crystal & symmetry & case & functional & remark & top optical phonon [cm-1] \\
\hline
MoNiO$_{3}$ & R$\bar{3}$ & under biaxial strain of +2% in the (0001) plane & PET-OMat-S (machine-learned potential) & doubtful: it relaxed to a cell whose proportions differ from the given one's by over 8%; without LO-TO splitting & 593 \\
MoCs$_{2}$OF$_{5}$ & I4mm & under biaxial strain of -1.2% in the (001) plane & PBEsol & without LO-TO splitting & 934 \\
ordered PbS$_{0.25}$Te$_{0.75}$ & C2/m & - & PBEsol & without LO-TO splitting & 158 \\
IrLaSb & I4$_{1}$md & - & MACE-MPA-0 (machine-learned potential) & without LO-TO splitting & 179 \\
Pb$_{2}$CdSeTe$_{2}$ & I$\bar{4}$m2 & constrained to the CdHg$_{2}$SeTe$_{2}$ lattice & PBEsol & without LO-TO splitting & 201 \\
Al$_{3}$GaPN$_{3}$ & Pm & - & PET-OMAD-S (machine-learned potential) & without LO-TO splitting & 684 \\
BiK$_{2}$LiCl$_{6}$ & R3 & - & SevenNet-0+D3(BJ) (machine-learned potential) & doubtful; without LO-TO splitting & 267 \\
HgNa$_{2}$SiS$_{2}$Se$_{2}$ & C2 & - & r²SCAN & without LO-TO splitting & 545 \\